Simulation summary

Formula; Space group; Case; Functional; Remark; Result
Co/Si-terminated (110) face of CoSi2 with one tantalum atom substituted at a top-layer cobalt site; -; -; BEEF-vdW on rescaled rev-vdW-DF2 geometries; "the same calculation in rev-vdW-DF2 missed its lab check on pure metals; reference state: metastable, as the impurity lies lower away from the site"; seg. energy (ref. like site at depth 3.8 Å, negative favors this site) -0.90 eV
monoclinic zirconium(IV) oxide; No. 14; pair made of Ti incorporated on the Zr sublattice and C incorporated on the O sublattice (Ti_Zr–C_O), charge -2, on the O site with 4 Zr at 2.15 to 2.27 Å, atom: O with 2 Zr at 2.01 to 2.09 Å and 1 Ti at 2.30 Å, 2.3 Å from the defect; r2SCAN ΔSCF; such values missed their lab check; "oxygen 1s core-electron binding energy minus its value at the same site in the defect-free lattice -0.88 eV; O 1s BE shift referenced to the mean over O sites in the pristine host -1.11 eV; initial-state contribution to the O 1s core-level shift relative to the same site in the perfect crystal -0.74 eV; screening contribution to the O 1s binding-energy shift with respect to the corresponding site in the pristine crystal -0.14 eV"
α-cristobalite SiO2(101) surface with 4.9 single silanol groups/nm²; -; "reaction O-InMe2* + tBuOH → O-InMe(OtBu)* + CH4 (co-reactant's ligand exchange; following O-H* + InMe3 → O-InMe2* + CH4; the grafted In is bonded to one O and one OH of the surface), A_cell = 1.63 nm²"; HSE06-D3(BJ)//r2SCAN+rVV10 with a ωB97M-V cluster correction; not checked against measurements; "energy of adsorption of the unreacted species (exothermic taken as negative) -1.03 eV; energy of the separated products relative to the separated reactants -1.06 eV; energy change on going from infinitely separated reactants to surface-bound products, before any desorb -1.23 eV; volatile by-product desorption energy 0.17 eV"
non-crystalline In–Ga–Zn oxide with [In]:[Ga]:[Zn] = 1:1:2; -; O atom (bonded to 4 Zn at 1.90 to 2.07 Å), defect-free, melt-quenched sample 8; r2SCAN; "such values missed their lab check; a learned potential made the glass"; "nuclear quadrupole coupling constant C_Q of ¹⁷O 2.39 MHz; asymmetry parameter η of the electric field gradient tensor 0.61"
bare Rh(111); -; Cl atom (bonded to 3 Rh of the surface) of reacted SiHCl3 (split into Cl2Si (on Rh), H (on Rh) and Cl (on Rh)), coverage 1.01 per nm²; r2SCAN ΔSCF on r2SCAN+rVV10 geometries; "not checked against measurements; other products may be lower"; "Cl 2p3/2 binding energy shift relative to Cl bonded to Si in gas-phase SiHCl3 (work function of the adsorbate-free surface added) -2.87 eV; Cl 2p3/2 BE shift, initial-state part (adsorbate-free surface WF added, reference: Cl bonded to Si in gas-phase SiHCl3) 0.78 eV; electronic relaxation part of the work-function-corrected chlorine 2p3/2 XPS shift vs. Cl attached to Si in SiHCl3 vapour (Φ of the adsorbate-free surface added) -3.65 eV"
Si0.5Ge0.5(100)(2×1) with two H per dimer (one on each atom); -; etch step (*Ge)(*Si)(*SiH)GeH + H2O(g) → (*Ge)(*SiH)GeH(OH) + *SiH (H2O breaking the Ge-Si back bond), initial Ge coordination: H 1.54, Si 2.40, Si 2.46, Ge 2.44 Å, 2.40 Å bond broken, cell area 1.22 nm²; HSE06-D3(BJ)//r2SCAN+rVV10; "not checked against measurements; one random arrangement of the alloy"; "adsorption energy of the pre-reaction complex (negative if exothermic) -0.23 eV; E(product) − E(separated reactants) 0.75 eV"
gas-phase ion-pair formation e⁻ + Hf(GeH3)(NMe2)3 → Hf(NMe2)3⁺ + GeH3⁻ + e⁻; -; -; r2SCAN-D4//ωB97X-D3(BJ); not checked against measurements; 0 K thermochemical threshold energy 6.70 eV
atomic N adsorbed on AlN(10-10), with one F on each top Al and one H on each top N; -; coverage of 1.08 × 10¹⁴ cm⁻²; RPBE-D3//r2SCAN+rVV10; "not checked against measurements; a bond of the surface opens"; "adsorption energy, negative when adsorption is favourable -2.02 eV; E_ad referenced to 0.5 N2 3.04 eV"
zinc blende GaN with Fe on 4.17% of the cation sites; -; stress-free, one quasi-random Ga46Fe2N48 cell; r2SCAN+rVV10; -; "volume per cation site 22.65 Å3; overall spin moment of the cell obtained from a parallel-spin initial guess 10 Bohr magnetons"
amorphous InGaZnO4; -; hydroxyl's H at interstitial H (charge +1); r2SCAN; "such values missed their lab check, which had only other elements; a learned potential made the glass; some sites aren't minima in HSE06; some sites include a lasting rearrangement of the glass"; "mean abs(C_Q) for ²H over 66 sites 0.240 MHz; ²H quadrupole coupling e²qQ/h (C_Q), smallest magnitude among 66 sites 0.117 MHz; maximum magnitude of the ²H quadrupolar coupling constant C_Q over 66 sites 0.311 MHz; 1σ variation over 66 sites in the unsigned ²H NMR quadrupolar coupling C_Q 0.040 MHz"
an extra O atom in amorphous Ti38B25N37; -; in one cell, at the highest saddle of the easiest endless path, with nearby atoms B 1.49, B 1.69, B 1.73, Ti 2.04, Ti 2.61 Å away, without zero-point energy; RPBE on rescaled r2SCAN geometries; "not checked against measurements; a site's energy may be too low, if the glass itself settled; a most stable site has a host atom moved to another place, and a lower one may have been missed; for H in metallic glasses such barriers are mostly above the measured ones; a learned potential made the glass"; E_a for diffusion 3.20 eV
α-aluminum(III) oxide; No. 167; Nb incorporated on the Al sublattice (Nb_Al), charge -1, spin 3/2, about C3 symmetry, nucleus: Nb with 6 O at 2.11 to 2.16 Å, part of the defect and with the most spin; HSE06; "transition-metal guests' couplings missed their lab check; the orbital term is left out, and may be large"; dipolar ⁹³Nb hyperfine coupling T (A∥ = A_iso + 2T) 0.97 MHz
elementary step SiHCl3* → SiHCl2* + Cl* on RuSi(110) (CsCl structure, Ru/Si termination) precovered with 7.2 Cl nm⁻²; -; slab cell with a surface area of 0.97 nm²; rev-vdW-DF2; "not checked against measurements; the layer rearranges into a higher form than its reference, and a lower one may exist; an adsorbed state may be short-lived"; reaction energy at infinite separation of the adsorbed species 0.28 eV
one Ni adatom on unsupported puckered single-layer GeS; -; -; HSE06; "the same atoms are lower as another defect; a hybrid suits the metal reservoir poorly; not checked against measurements"; E_f(q = 0), μ_Ni = μ(fcc Ni) 1.08 eV
diamond cubic elemental silicon; -; pair made of C in an interstitial position and Ge on a lattice site (C_i–Ge_Si), spin magnetic moments of 1 and 0 μB in charge states +1 and 0, respectively; DD-r2SCAN; such values missed their lab check; "emission linewidth at 0 K for electron capture by the +1 charge state 0.14 eV; PL band width W(0 K) for hole capture by the 0 state 0.13 eV"
reaction of InF3 with Si2Cl6 to form In(SiCl3)F2 and SiCl3F in the gas phase; -; -; ωB97X-D3(BJ); -; "ΔS_r(T = 298 K, P = 1 bar) 16.6 J/(mol K); zero-point energy difference (products minus reactants) 2.3 kJ mol⁻¹"